Compound  Case  Method  Remark  Result
the aqueous oxidation of the In-As bond of In(OH)2(H2O)-AsH2 (a cluster model of InAs) by H2O2 with H3O⁺  3 further explicit waters, etchant at 1 mol/L, its parts already together, multistep oxidation  ωB97M-V/SMD//B3LYP-D4  this method missed its lab check; includes the metal's uptake of water; the metal may hold too few waters  relative Gibbs free energy of INT1 vs. separated reactants (bond intact, oxidant split, no new non-water group on the metal, 25 °C) -332.9 kJ mol⁻¹; G_rel(TS2) at 25 °C (In–O bond making, isolated reactants = 0) -315.3 kJ mol⁻¹; Gibbs energy of the second intermediate relative to the separated reactants (with the bond whole and a new group other than water on the metal after the oxidant has split, 25 °C) -332.5 kJ/mol
rupture of the Si–N linkage of SiF3–N(SiH3)2 (a molecular model of silicon nitride) on reaction with the F⁻ ion in water  2 further explicit waters, etchant at 1 mol/L, associative path  ωB97M-V/SMD//B3LYP-D4  this method missed its lab check  free-energy difference at 25 °C (first intermediate, an adduct, minus separated reactants) -48.5 kJ mol⁻¹; G_rel(TS2) at 25 °C (Si–O bond making, isolated reactants = 0) -25.0 kJ mol⁻¹; G(INT2, adduct) − G(separated reactants) at 25 °C -30.9 kJ mol⁻¹; free energy of the third transition state (2 hydrogen transfers) relative to the isolated reactants at 25 °C 10.6 kJ mol⁻¹; Gibbs free energy of the third intermediate (adduct) relative to the separated reactants at 25 °C -50.9 kJ mol⁻¹; TS4 Gibbs energy ΔG referenced to the separate reactants at 25 °C (Si–N bond rupture) -47.9 kJ mol⁻¹
Hf-N scission by HF2⁻ at an oxidized Hf nitride surface (aqueous, cluster model Hf(OH)3-NHHf(OH)3)  3 further explicit waters, etchant at 1 mol/L, a path on which the metal first binds the new group  LC-ωPBE-D3(BJ)/SMD//B3LYP-D4  this method missed its lab check; includes the metal's uptake of water; the metal may hold too few waters; forms with a further bridge, which can be much lower, were left out  Gibbs free energy of the first intermediate (bond intact, new non-water ligand on the metal) relative to the separated reactants at 25 °C -203.6 kJ mol⁻¹; G_rel(TS2) at 25 °C (Hf–F bond making, isolated reactants = 0) -172.9 kJ mol⁻¹; Gibbs free energy change at 25 °C from the separated reactants to the second intermediate, with the bond intact and a new non-water ligand on the metal center -247.2 kJ mol⁻¹; Gibbs free energy change from the separated reactants to the product complex at 25 °C -300.4 kJ mol⁻¹
Si–O bond cleavage in SiF3-OSiH3 (a cluster model of SiO2) by F⁻ in aqueous solution  2 further explicit waters, etchant at 1 mol/L, associative path  ωB97M-V/SMD//B3LYP-D4  this method missed its lab check  free-energy difference at 25 °C (first intermediate, an adduct, minus separated reactants) -48.1 kJ mol⁻¹; G_rel(TS2) at 25 °C (Si–O bond making, isolated reactants = 0) -30.7 kJ mol⁻¹; G(INT2, adduct) − G(separated reactants) at 25 °C -36.9 kJ mol⁻¹; free energy of the third transition state (2 hydrogen transfers) relative to the isolated reactants at 25 °C 0.8 kJ mol⁻¹; Gibbs free energy of the third intermediate (adduct) relative to the separated reactants at 25 °C -17.3 kJ mol⁻¹; TS4 Gibbs energy ΔG referenced to the separate reactants at 25 °C (Si–O bond rupture) -16.6 kJ mol⁻¹
H3O⁺-promoted Si–O hydrolysis of the PSG cluster model SiF3-OPO(OH)2 in water  3 further explicit waters, etchant at 1 mol/L, associative path  PBE0-D3(BJ)/SMD//B3LYP-D4  this method missed its lab check; probably too high, as the hydronium must stay beside the bond  free-energy difference at 25 °C (first intermediate, an adduct, minus separated reactants) 4.7 kJ mol⁻¹
GeH2F-SiH3 + HO2⁻ reaction in aqueous solution (Ge–Si bond oxidation, SiGe cluster model)  3 further explicit waters, etchant at 1 mol/L, multistep oxidation  DLPNO-CCSD(T)/CBS//B3LYP-D4 plus ωB97M-V/SMD solvation  this method missed its lab check  free-energy difference at 25 °C (first intermediate, an adduct, minus separated reactants) 22.6 kJ mol⁻¹; relative free energy of the second intermediate (reference: separated reactants), bond not yet broken, 25 °C -6.0 kJ mol⁻¹; ΔG_rel(INT3) vs. separated reactants, bond broken with nothing in its place, 25 °C -6.7 kJ mol⁻¹; Gibbs energy of the fourth transition state relative to the separated reactants (Ge-O forms and O-O breaks, 25 °C) 21.5 kJ/mol; Gibbs free energy change from the separated reactants to the product complex at 25 °C -470.5 kJ mol⁻¹
acid hydrolysis of the Si–O bond in the SiO2 cluster model Si(OH)2F-OSi(OH)3 by aqueous H3O⁺  4 further explicit waters, etchant at 1 mol/L, associative path  ωB97M-V/C-PCM//B3LYP-D4  this method missed its lab check; a structure keeps a stray imaginary mode; probably too high, as the hydronium must stay beside the bond  free-energy difference at 25 °C (first intermediate, an adduct, minus separated reactants) 48.3 kJ mol⁻¹
HF attack on a Ga(OH)2(H2O)-PH2 cluster representing GaP with Ga–P bond rupture in aqueous medium  4 further explicit waters, etchant at 1 mol/L, a path on which the metal first binds the new group  LC-ωPBE-D3(BJ)/SMD//B3LYP-D4  this method missed its lab check; includes the metal's uptake of water; the metal may hold too few waters  G(INT1) − G(separated reactants), intact bond, metal with no new group other than water, 25 °C -1.3 kJ mol⁻¹